Simulation summary

Meep, on r²SCAN predicts that Ca4Nd2Pb2CO in P4/mmm (gap: HSE06, wavelength: 359, period: 100, width: 30, height: 150) has a 359 nm extinction ratio as a wire-grid polarizer of 33.9 dB and a wire grid polarizer transmission (359 nm) of 64 %.